Relaxed structures from a DFT study of Pt on Si's site next to interstitial Li in Si (Fd-3m)

They can include metastable forms and reference structures, such as a clean host or a free molecule. Learned potentials proposed many of the starting structures, and made any amorphous part.

A periodic cell (LiPtSi255, net moment 1 μB), relaxed in HSE06:
257
Lattice="-10.8781 10.8781 10.8781 10.8781 -10.8781 10.8781 10.8781 10.8781 -10.8781" pbc="T T T"
Si 8.161 10.878 -8.16
Si 5.44 5.449 -5.431
Si 10.866 5.446 -5.433
Si 8.158 8.16 -5.445
Si 13.6 8.152 -5.442
Si 4.082 4.081 -4.078
Si 9.508 4.086 -4.069
Si 14.953 4.087 -4.06
Si 6.796 6.817 -4.07
Si 12.236 6.8 -4.078
Si 9.522 9.516 -4.091
Si 6.802 12.237 -4.088
Si 4.082 14.952 -4.083
Si 5.44 2.722 -2.714
Si 10.84 2.727 -2.682
Si 16.313 2.718 -2.71
Si 2.721 5.442 -2.723
Si 13.591 5.446 -2.707
Si 8.153 5.455 -2.711
Si 5.446 8.194 -2.706
Si 10.879 8.164 -2.721
Si 8.174 10.883 -2.736
Si 5.444 13.596 -2.725
Si 2.723 16.308 -2.72
Si 4.086 1.358 -1.354
Si 14.951 1.361 -1.351
Si 1.365 4.082 -1.357
Si 6.797 4.088 -1.356
Si 4.089 6.806 -1.371
Si 9.51 6.822 -1.352
Si 4.057 12.247 -1.383
Si 6.84 14.906 -1.358
Si 9.496 1.355 -1.338
Si 12.227 4.087 -1.349
Si 6.793 9.583 -1.335
Si 4.097 17.637 -1.345
Si 10.87 -0.006 0.007
Si 16.315 0.001 0.004
Si 2.725 2.72 0.001
Si 8.148 2.724 0.01
Si 13.589 2.723 0.006
Si 16.317 5.436 0.002
Si 5.441 5.453 0.003
Si 10.869 5.456 0.005
Si 2.688 8.14 -0.032
Si 8.154 8.202 0.002
Si 5.458 11.001 0.015
Si 2.711 13.596 -0.006
Si 5.463 16.256 0.009
Si 2.733 19.014 0.001
Si 4.047 9.52 1.291
Pt 6.805 12.415 1.347
Si 14.956 -1.36 1.361
Si 1.367 1.357 1.358
Si 6.798 1.355 1.36
Si 12.23 1.358 1.362
Si 17.676 1.361 1.361
Si -1.359 4.077 1.36
Si 4.085 4.085 1.357
Si 9.514 4.088 1.361
Si 14.949 4.085 1.361
Si 1.351 6.797 1.364
Si 6.804 6.823 1.354
Si 12.225 6.82 1.362
Si 9.488 9.589 1.361
Si 1.349 12.243 1.355
Si 4.089 14.904 1.378
Si 1.364 17.663 1.362
Si -1.356 20.394 1.36
Si 16.317 -2.72 2.719
Si 2.727 -0.008 2.713
Si 8.156 -0.009 2.716
Si 13.59 -0.005 2.719
Si 0.007 2.719 2.716
Si 5.448 2.722 2.71
Si 10.872 2.723 2.719
Si 16.311 2.721 2.719
Si 2.726 5.446 2.715
Si 8.155 5.453 2.717
Si 13.588 5.451 2.718
Si -0.011 8.159 2.719
Si 5.44 8.179 2.717
Si 10.86 8.199 2.711
Si 2.685 10.875 2.729
Li 5.408 10.915 2.742
Si 8.138 11.014 2.697
Si -0.01 13.596 2.723
Si 2.727 16.298 2.721
Si 0.004 19.029 2.718
Si 5.347 13.503 2.823
Si 14.958 -4.079 4.079
Si 1.365 -1.366 4.073
Si 6.8 -1.374 4.073
Si 12.229 -1.37 4.075
Si 17.676 -1.358 4.076
Si -1.354 1.36 4.075
Si 4.099 1.354 4.059
Si 9.512 1.358 4.072
Si 14.952 1.357 4.076
Si 1.368 4.082 4.072
Si 6.802 4.085 4.074
Si 12.236 4.081 4.076
Si 17.675 4.077 4.077
Si -1.364 6.797 4.077
Si 4.081 6.813 4.077
Si 9.528 6.808 4.068
Si -4.081 9.517 4.081
Si 1.343 9.51 4.091
Si 6.864 9.525 4.107
Si -1.369 12.239 4.085
Si 6.781 14.91 4.076
Si -4.081 14.962 4.086
Si 1.34 14.965 4.083
Si -1.365 17.677 4.076
Si 4.08 17.664 4.079
Si 3.944 12.272 4.214
Si 8.157 -2.742 5.426
Si 13.597 -2.72 5.437
Si 0.009 -0.002 5.429
Si 5.445 -0.008 5.431
Si 10.869 -0.005 5.429
Si 16.317 0.002 5.434
Si -2.716 2.719 5.432
Si 2.751 2.721 5.407
Si 8.158 2.721 5.434
Si 13.595 2.719 5.435
Si 0.003 5.441 5.429
Si 5.443 5.447 5.432
Si 10.881 5.443 5.436
Si 16.316 5.437 5.436
Si -2.724 8.154 5.439
Si 2.715 8.158 5.444
Si -5.439 10.873 5.446
Si -0.016 10.877 5.449
Si -2.725 13.601 5.448
Si 5.438 16.302 5.436
Si 8.19 8.144 5.467
Si 5.427 10.875 5.473
Si 2.619 13.633 5.539
Si 9.522 -6.799 6.807
Si 6.797 -4.09 6.797
Si 12.236 -4.081 6.794
Si 4.085 -1.366 6.793
Si 9.511 -1.371 6.785
Si 14.955 -1.355 6.794
Si 1.406 1.356 6.752
Si 6.8 1.357 6.791
Si 12.225 1.36 6.784
Si -1.35 4.08 6.785
Si 4.087 4.082 6.79
Si 9.516 4.082 6.793
Si -4.077 6.79 6.798
Si 1.358 6.795 6.8
Si 6.794 6.799 6.805
Si 12.243 6.797 6.801
Si -6.795 9.508 6.807
Si -1.368 9.511 6.805
Si 4.067 9.509 6.816
Si 9.534 9.528 6.812
Si -4.082 12.236 6.806
Si 6.802 12.243 6.809
Si 1.302 12.229 6.856
Si 10.87 -2.724 8.15
Si 2.729 -0.002 8.149
Si 8.157 -0.007 8.15
Si 13.584 0.002 8.14
Si 0.072 2.73 8.086
Si 10.884 -8.159 8.164
Si 8.158 -5.441 8.162
Si 5.44 -2.725 8.156
Si 5.443 2.719 8.151
Si 10.874 2.72 8.152
Si -2.716 5.426 8.154
Si 2.73 5.441 8.154
Si 8.16 5.439 8.16
Si -5.439 8.138 8.167
Si -0.003 8.153 8.161
Si 5.44 8.159 8.169
Si 10.886 8.155 8.165
Si -8.149 10.873 8.167
Si -2.727 10.872 8.166
Si 2.709 10.877 8.174
Si 8.16 10.878 8.166
Si -1.251 1.353 9.408
Si 9.526 -9.521 9.523
Si 6.8 -6.801 9.522
Si 4.082 -4.079 9.524
Si 9.516 -4.079 9.519
Si 1.372 -1.362 9.514
Si 6.798 -1.362 9.515
Si 12.224 -1.351 9.502
Si 4.084 1.36 9.512
Si 9.514 1.358 9.51
Si 1.373 4.08 9.508
Si 6.798 4.078 9.516
Si 12.231 4.078 9.516
Si -1.358 6.785 9.517
Si 4.082 6.797 9.522
Si 9.518 6.799 9.52
Si -9.505 9.507 9.525
Si -4.081 9.503 9.523
Si 1.353 9.511 9.526
Si 6.8 9.52 9.525
Si -2.603 2.613 10.77
Si 8.161 -8.162 10.879
Si 10.875 -5.441 10.876
Si 2.724 -2.718 10.879
Si 8.155 -2.72 10.877
Si 0.016 0.007 10.861
Si 5.44 0 10.876
Si 10.87 0 10.876
Si 2.726 2.719 10.874
Si 8.157 2.716 10.875
Si 0.007 5.43 10.875
Si 5.441 5.436 10.88
Si 10.876 5.436 10.878
Si -2.722 8.139 10.88
Si 2.72 8.156 10.882
Si 8.16 8.158 10.881
Si -10.87 10.871 10.879
Si -5.437 10.869 10.88
Si 6.798 -4.08 12.238
Si 4.082 -1.358 12.238
Si 9.512 -1.358 12.237
Si 1.368 1.36 12.234
Si 6.797 1.361 12.238
Si -1.357 4.033 12.196
Si 4.082 4.077 12.239
Si 9.514 4.077 12.236
Si -4.078 6.768 12.237
Si 1.363 6.792 12.235
Si 6.798 6.798 12.238
Si -6.793 9.504 12.237
Si -1.365 9.503 12.239
Si 8.156 -5.442 13.596
Si 5.439 -2.72 13.598
Si 2.724 0.002 13.597
Si 8.154 0.001 13.6
Si 0.008 2.72 13.592
Si 5.44 2.72 13.603
Si -2.728 5.378 13.574
Si 2.723 5.437 13.598
Si 8.157 5.436 13.597
Si -5.435 8.139 13.593
Si -0.009 8.138 13.597
Si -1.375 6.76 14.939
Si 4.079 -4.079 14.957
Si 1.363 -1.354 14.959
Si -1.338 1.374 14.979
Si 4.083 1.356 14.963
Si 1.365 4.075 14.955
Si 2.72 -2.72 16.317
Si 0.017 0.003 16.329
Si -2.714 2.72 16.328
Si 2.724 2.719 16.319
Si 0 5.431 16.314
Si 1.373 1.361 17.689

A periodic cell (LiPtSi255, net moment 3 μB), relaxed in HSE06:
257
Lattice="-10.8781 10.8781 10.8781 10.8781 -10.8781 10.8781 10.8781 10.8781 -10.8781" pbc="T T T"
Si 9.518 9.517 -9.519
Si 10.878 8.158 -8.16
Si 8.159 10.878 -8.161
Si 6.801 9.519 -6.802
Si 9.517 12.237 -6.798
Si 10.878 5.444 -5.435
Si 8.161 8.159 -5.444
Si 8.156 13.595 -5.438
Si 14.96 4.087 -4.073
Si 6.805 6.796 -4.086
Si 12.237 6.803 -4.076
Si 9.517 9.518 -4.079
Si 6.795 12.237 -4.078
Si 10.877 2.72 -2.72
Si 16.318 2.721 -2.716
Si 8.161 5.438 -2.721
Si 13.597 5.444 -2.716
Si 5.449 8.164 -2.734
Si 10.878 8.162 -2.718
Si 2.718 10.87 -2.717
Si 8.157 10.879 -2.72
Si 5.435 13.597 -2.718
Si 2.715 16.314 -2.716
Si 4.079 1.359 -1.361
Si 14.957 1.361 -1.358
Si 1.359 4.079 -1.359
Si 6.808 4.069 -1.363
Si 12.237 4.08 -1.36
Si 4.121 6.756 -1.396
Si 9.519 6.799 -1.36
Si 6.799 9.518 -1.359
Si 4.069 12.24 -1.362
Si 9.516 12.236 -1.357
Si 1.357 14.951 -1.357
Si 6.795 14.957 -1.359
Si 4.076 17.676 -1.359
Si 1.358 20.395 -1.359
Si 2.761 8.117 -0.068
Si -0.001 -0.001 0
Si 5.438 0 0
Si 10.877 0 0.001
Si 16.317 0 0
Si 2.718 2.718 -0.001
Si 8.163 2.714 0.001
Si 13.594 2.718 0
Si 5.455 5.422 0.005
Si 10.878 5.439 0
Si 16.311 5.436 0.001
Si 8.16 8.159 -0.001
Si 5.436 10.886 -0.007
Si 2.718 13.595 0.008
Si -0.001 16.315 0
Si 2.718 19.036 0.001
Si 1.337 12.238 1.338
Si 4.078 -1.361 1.359
Si 9.518 -1.359 1.361
Si 14.957 -1.359 1.361
Si 1.357 1.359 1.358
Si 6.798 1.359 1.36
Si 12.236 1.359 1.361
Si 17.676 1.36 1.36
Si -1.36 4.079 1.36
Si 4.077 4.077 1.359
Si 9.519 4.079 1.36
Si 14.953 4.077 1.36
Si 1.356 6.792 1.357
Si 6.801 6.8 1.359
Si 12.238 6.799 1.359
Li 1.367 9.511 1.367
Si 4.086 9.521 1.357
Si 9.519 9.52 1.358
Si 6.799 12.237 1.36
Si -1.358 14.951 1.357
Si 4.08 14.965 1.358
Si 1.358 17.676 1.359
Si 5.439 -2.718 2.72
Si 10.878 -2.718 2.721
Si 16.318 -2.72 2.718
Si 2.715 -0.001 2.716
Si 8.158 0.001 2.721
Si 13.596 -0.001 2.721
Si -0.002 2.718 2.719
Si 5.438 2.719 2.72
Si 10.877 2.72 2.721
Si 16.312 2.716 2.719
Si 2.721 5.44 2.721
Si 8.159 5.44 2.72
Si 13.596 5.438 2.72
Si 5.438 8.157 2.722
Si 10.879 8.162 2.716
Si -2.718 10.87 2.718
Si 8.16 10.88 2.719
Si 0.007 13.596 2.719
Si 5.449 13.612 2.715
Si -2.717 16.314 2.716
Si 2.719 16.319 2.72
Si -0.069 8.117 2.761
Si 2.761 10.947 2.762
Si 4.078 -4.077 4.079
Si 9.519 -4.077 4.081
Si 14.957 -4.079 4.077
Si 1.358 -1.36 4.079
Si 6.799 -1.36 4.08
Si 12.236 -1.359 4.081
Si 4.073 1.359 4.074
Si 9.518 1.36 4.081
Si 14.954 1.359 4.081
Si 1.358 4.077 4.078
Si 6.798 4.079 4.078
Si 12.237 4.079 4.08
Si 17.669 4.073 4.082
Si -1.397 6.756 4.122
Si 4.08 6.797 4.081
Si 9.518 6.805 4.074
Si 14.955 6.799 4.079
Si 1.356 9.521 4.086
Si 6.801 9.519 4.078
Si -1.363 12.24 4.07
Si 4.121 12.274 4.122
Si 1.357 14.965 4.081
Si -1.359 17.676 4.077
Si 5.44 -5.435 5.44
Si 2.719 -2.718 5.44
Si 8.161 -2.716 5.443
Si 13.598 -2.72 5.438
Si -0.001 0 5.439
Si 5.43 0 5.431
Si 10.877 0 5.442
Si 16.32 -0.001 5.434
Si 2.719 2.719 5.438
Si 8.157 2.72 5.439
Si 13.593 2.716 5.443
Si 5.44 5.437 5.441
Si 10.878 5.448 5.431
Si 16.312 5.438 5.44
Si -2.735 8.164 5.449
Si 2.721 8.157 5.439
Si 8.159 8.159 5.439
Si 13.596 8.158 5.44
Si -0.008 10.886 5.437
Si -2.719 13.597 5.436
Si 2.714 13.612 5.45
Si 0.004 5.422 5.456
Si 5.455 10.874 5.456
Si 9.519 -6.796 6.8
Si 6.8 -4.075 6.8
Si 12.235 -4.081 6.791
Si 4.079 -1.36 6.799
Si 9.52 -1.357 6.805
Si 14.958 -1.357 6.792
Si 1.359 1.359 6.799
Si 6.785 1.361 6.786
Si 12.235 1.357 6.805
Si -1.364 4.069 6.809
Si 4.077 4.079 6.799
Si 9.517 4.092 6.786
Si 14.953 4.078 6.801
Si -4.087 6.796 6.805
Si 1.358 6.8 6.801
Si 6.798 6.8 6.799
Si 12.237 6.798 6.8
Si -6.803 9.519 6.801
Si -1.36 9.518 6.799
Si 4.077 9.519 6.802
Si 9.519 9.519 6.799
Si -4.079 12.237 6.796
Si 1.359 12.238 6.8
Si 6.808 12.242 6.809
Si -1.36 14.957 6.796
Si 13.592 -5.449 8.144
Si 8.147 0.005 8.148
Si 10.873 2.73 8.148
Si 10.877 -8.158 8.158
Si 8.159 -5.436 8.16
Si 5.442 -2.716 8.162
Si 10.886 -2.719 8.161
Si 2.72 0.001 8.158
Si 0 2.714 8.164
Si 5.438 2.72 8.158
Si -2.722 5.438 8.162
Si 2.719 5.44 8.159
Si 8.157 5.44 8.158
Si -5.445 8.159 8.162
Si -0.002 8.159 8.16
Si 5.438 8.159 8.159
Si 10.877 8.157 8.159
Si -8.162 10.878 8.16
Si -2.721 10.879 8.158
Si 2.718 10.88 8.16
Si 8.163 10.877 8.164
Si -5.439 13.595 8.157
Si 9.52 -9.517 9.521
Si 6.799 -6.796 9.519
Si 4.08 -4.076 9.52
Si 9.515 -4.069 9.516
Si 1.36 -1.358 9.519
Si 6.804 -1.357 9.521
Si 12.215 -1.338 9.519
Si 4.08 1.36 9.518
Si 9.477 1.401 9.478
Si 1.359 4.079 9.519
Si 6.785 4.092 9.517
Si -1.361 6.799 9.52
Si 4.073 6.805 9.519
Si 9.518 6.798 9.519
Si -4.08 9.518 9.518
Si 1.358 9.52 9.519
Si 6.798 9.519 9.519
Si -1.358 12.235 9.517
Pt 10.831 0.046 10.832
Si 8.157 -8.158 10.878
Si 10.87 -5.437 10.87
Si 2.72 -2.718 10.879
Si 8.16 -2.718 10.886
Si 0 0 10.878
Si 5.441 0.001 10.878
Si -2.721 2.72 10.878
Si 2.72 2.72 10.878
Si 8.147 2.73 10.874
Si -5.436 5.444 10.879
Si -0.001 5.439 10.878
Si 5.43 5.448 10.879
Si -2.719 8.161 10.878
Si 2.715 8.162 10.88
Si 8.158 8.157 10.878
Si 6.791 -4.081 12.236
Si 4.08 -1.359 12.237
Si 9.518 -1.337 12.216
Si 1.36 1.359 12.237
Si 6.804 1.357 12.235
Si -1.361 4.08 12.238
Si 4.08 4.079 12.238
Si -4.078 6.803 12.238
Si 1.358 6.799 12.239
Si 6.799 6.798 12.238
Si 8.144 -5.449 13.593
Si 5.437 -2.72 13.598
Si 2.72 -0.001 13.597
Si -0.001 2.718 13.595
Si 5.442 2.716 13.594
Si -2.717 5.444 13.597
Si 2.719 5.438 13.597
Si 1.36 -1.359 14.957
Si 6.791 -1.357 14.959
Si -1.359 1.361 14.958
Si 4.08 1.359 14.955
Si -4.074 4.087 14.96
Si 1.359 4.077 14.954
Si 6.8 4.078 14.953
Si 0 0 16.317
Si 5.433 -0.001 16.321
Si -2.717 2.721 16.318
Si 2.718 2.716 16.312
Si 0 5.435 16.312
Si 5.44 5.438 16.313
Si 1.359 1.36 17.677
Si 4.082 4.073 17.67

A periodic cell (LiPtSi255, charge -1, net moment 2 μB), relaxed in r2SCAN:
257
Lattice="-10.8885 10.8885 10.8885 10.8885 -10.8885 10.8885 10.8885 10.8885 -10.8885" pbc="T T T"
Si 9.575 9.487 -9.488
Li 12.213 9.521 -9.521
Si 8.188 10.86 -8.173
Si 10.821 8.077 -8.077
Si 6.804 9.531 -6.803
Si 12.25 9.521 -6.792
Si 9.527 12.247 -6.82
Si 9.496 6.729 -6.729
Si 5.439 5.441 -5.441
Si 10.891 5.402 -5.402
Si 8.153 8.165 -5.432
Si 5.441 10.884 -5.44
Si 10.882 10.892 -5.447
Si 9.523 4.055 -4.055
Si 14.97 4.082 -4.082
Si 6.798 6.801 -4.074
Si 12.248 6.801 -4.075
Si 4.08 9.528 -4.08
Si 9.527 9.525 -4.083
Si 6.806 12.249 -4.087
Si 5.433 2.717 -2.717
Si 10.891 2.705 -2.705
Si 16.336 2.727 -2.727
Si 8.162 5.438 -2.714
Si 13.611 5.444 -2.718
Si 5.439 8.166 -2.716
Si 10.886 8.165 -2.719
Si 2.718 10.887 -2.72
Si 8.166 10.889 -2.723
Si 5.445 13.607 -2.725
Si 4.059 1.362 -1.362
Si 9.524 1.353 -1.353
Si 14.983 1.36 -1.36
Si 6.796 4.079 -1.358
Si 12.252 4.079 -1.356
Si 4.079 6.804 -1.36
Si 9.526 6.802 -1.358
Si 1.358 9.525 -1.36
Si 6.806 9.527 -1.361
Si 4.083 12.248 -1.362
Si 1.36 14.972 -1.361
Si 4.116 17.656 -1.387
Si 2.746 19.023 -0.075
Si 5.43 0.005 -0.005
Si 10.891 0 0
Si 16.352 0.001 -0.001
Pt 21.636 0.026 -0.026
Si 2.691 2.702 0.013
Si 8.161 2.72 0.002
Si 13.619 2.72 0.001
Si 5.439 5.443 0.004
Si 10.889 5.442 0.002
Si 2.719 8.164 0.002
Si 8.166 8.166 0.002
Si 5.444 10.887 0
Si 10.885 10.888 0.002
Si 2.72 13.609 -0.002
Si 5.458 16.316 0.002
Si 1.295 1.313 1.305
Si 17.736 1.355 1.343
Si 4.079 -1.363 1.363
Si 9.526 -1.354 1.354
Si 14.984 -1.358 1.358
Si 6.797 1.359 1.361
Si 12.254 1.361 1.36
Si 4.067 4.078 1.352
Si 9.525 4.082 1.362
Si 14.982 4.079 1.362
Si 1.357 6.801 1.359
Si 6.803 6.805 1.361
Si 12.251 6.803 1.363
Si -1.362 9.525 1.363
Si 4.082 9.525 1.361
Si 9.527 9.526 1.363
Si 1.357 12.248 1.358
Si 6.807 12.247 1.361
Si -1.361 14.971 1.363
Si 4.082 14.966 1.36
Si 1.362 17.68 1.368
Si 5.441 -2.722 2.722
Si 10.891 -2.708 2.708
Si 16.337 -2.724 2.724
Si 8.164 0.003 2.72
Si 13.619 0 2.719
Si 0.01 2.704 2.703
Si 5.444 2.733 2.717
Si 10.89 2.721 2.72
Si 16.358 2.708 2.706
Si -2.714 5.436 2.713
Si 2.719 5.441 2.722
Si 8.168 5.448 2.724
Si 13.616 5.439 2.721
Si 0.002 8.164 2.723
Si 5.445 8.166 2.724
Si 10.89 8.165 2.725
Si -2.723 10.887 2.723
Si 2.715 10.887 2.717
Si 8.167 10.888 2.725
Si -0.003 13.608 2.723
Si 5.443 13.608 2.72
Si 2.725 16.327 2.726
Si 2.746 0.074 2.753
Si 4.084 -4.085 4.085
Si 9.528 -4.06 4.06
Si 14.972 -4.082 4.082
Si 6.805 -1.358 4.081
Si 12.254 -1.358 4.08
Si 4.116 1.386 4.121
Si 9.527 1.362 4.082
Si 14.984 1.361 4.075
Si -4.078 4.08 4.077
Si 1.352 4.08 4.076
Si 6.806 4.088 4.084
Si 12.25 4.082 4.082
Si -1.362 6.801 4.08
Si 4.081 6.804 4.082
Si 9.527 6.809 4.087
Si -4.085 9.528 4.084
Si 1.362 9.525 4.085
Si 6.805 9.527 4.086
Si -1.363 12.246 4.086
Si 4.074 12.246 4.074
Si 1.359 14.964 4.087
Si 5.445 -5.445 5.445
Si 10.886 -5.412 5.412
Si 8.166 -2.718 5.44
Si 13.611 -2.721 5.445
Si 10.89 0.001 5.442
Si -2.717 2.717 5.438
Si 8.167 2.724 5.445
Si 13.616 2.718 5.435
Si 0.002 5.445 5.444
Si 5.447 5.45 5.448
Si 10.891 5.444 5.443
Si -2.72 8.165 5.44
Si 2.727 8.167 5.449
Si 13.608 8.166 5.447
Si 0.001 10.886 5.447
Si 5.434 10.893 5.432
Si 2.723 13.607 5.445
Si 2.725 -2.726 5.45
Si 5.458 -0.002 5.461
Si 2.716 2.735 5.45
Si 8.174 8.176 5.453
Si -2.727 13.603 5.45
Si 9.524 -6.757 6.757
Si 14.965 -6.807 6.807
Si 6.804 -4.076 6.804
Si 12.249 -4.082 6.802
Si 4.082 -1.36 6.811
Si 9.529 -1.36 6.804
Si 1.36 1.36 6.805
Si 6.814 1.363 6.815
Si 12.252 1.362 6.802
Si -1.361 4.083 6.802
Si 4.085 4.089 6.809
Si 9.527 4.087 6.806
Si 14.973 4.079 6.799
Si -4.082 6.804 6.801
Si 1.361 6.807 6.806
Si 6.81 6.811 6.809
Si 12.24 6.813 6.808
Si -1.363 9.526 6.807
Si 4.094 9.527 6.809
Si 9.526 9.54 6.821
Si -4.092 12.246 6.809
Si 1.364 12.245 6.809
Si 6.792 12.249 6.788
Si 10.863 -8.107 8.107
Si 8.161 -5.439 8.159
Si 13.604 -5.447 8.171
Si 5.443 -2.72 8.169
Si 10.887 -2.724 8.166
Si 2.72 0.002 8.168
Si 8.172 -0.001 8.171
Si 0.001 2.725 8.165
Si 5.445 2.725 8.169
Si 10.889 2.723 8.164
Si -2.721 5.444 8.164
Si 13.604 5.438 8.154
Si 2.728 5.453 8.171
Si 8.171 5.45 8.171
Si -5.445 8.172 8.155
Si 0.002 8.168 8.168
Si 5.469 8.182 8.18
Si 10.898 8.185 8.184
Si -2.727 10.886 8.168
Si 2.731 10.888 8.169
Si 8.176 10.936 8.159
Si 9.553 -9.454 9.455
Si 6.792 -6.787 9.528
Si 12.24 -6.814 9.518
Si 4.074 -4.074 9.531
Si 9.526 -4.086 9.526
Si 1.356 -1.358 9.529
Si 6.807 -1.361 9.53
Si -1.358 1.36 9.526
Si 4.083 1.362 9.529
Si 9.53 1.362 9.528
Si -4.074 4.073 9.525
Si 1.364 4.086 9.527
Si 6.806 4.087 9.528
Si -1.361 6.806 9.526
Si 4.096 6.813 9.527
Si 9.527 6.819 9.53
Si -4.091 9.527 9.529
Si 1.366 9.528 9.528
Si 6.848 9.546 9.533
Si 12.184 9.582 9.576
Si 8.175 -8.158 10.841
Si 10.887 -5.451 10.885
Si 5.433 -5.431 10.884
Si 2.715 -2.716 10.89
Si 8.167 -2.725 10.889
Si 5.444 0 10.89
Si 10.885 -0.002 10.889
Si -2.717 2.717 10.889
Si 2.718 2.72 10.89
Si 8.166 2.723 10.888
Si 0.001 5.446 10.888
Si 5.441 5.44 10.893
Si 10.882 5.447 10.885
Si -2.724 8.168 10.885
Si 2.73 8.169 10.889
Si 8.188 8.172 10.917
Si 9.526 -6.821 12.237
Si 6.806 1.361 12.25
Si -1.36 4.084 12.249
Si 4.08 4.08 12.249
Si -4.084 6.807 12.247
Si 1.365 6.809 12.246
Si 6.804 6.803 12.246
Si 6.805 -4.086 12.25
Si 4.082 -1.361 12.251
Si 1.358 1.36 12.251
Si 5.445 -2.724 13.611
Si 2.719 -0.002 13.613
Si -0.002 2.723 13.612
Si 5.439 2.716 13.611
Si -2.723 5.449 13.606
Si 2.722 5.444 13.61
Si 8.153 5.431 13.612
Si 4.081 -4.083 14.973
Si 1.357 -1.359 14.976
Si -1.362 1.363 14.975
Si 4.079 1.36 14.973
Si -4.085 4.085 14.965
Si 1.36 4.086 14.97
Si 6.798 4.074 14.976
Si 5.447 -5.448 16.327
Si -0.001 0.003 16.339
Si 5.438 -0.004 16.334
Si -2.727 2.73 16.327
Si 2.716 2.718 16.335
Si 4.067 -1.352 17.699
Si 1.352 1.37 17.703
Si 2.691 -0.013 19.076
